Calculated properties

We ran r²SCAN on Fe replacing Al or Ga at the interface of Al$_{0.5}$Ga$_{0.5}$As grown on GaAs(001) (1.56×10¹⁴/cm²) and found that its energy for Al-site substitution in the Al$_{0.5}$Ga$_{0.5}$As interior with respect to the main interfacial site is 0.03 eV and its energy for Ga-site substitution in the Al$_{0.5}$Ga$_{0.5}$As interior with respect to the main interfacial site is 0.01 eV. We ran r²SCAN on the Gd$_{3}$Si$_{5}$/Si(100) contact, with W segregation and found that its energy per unit interface area is 1.29 J/m2.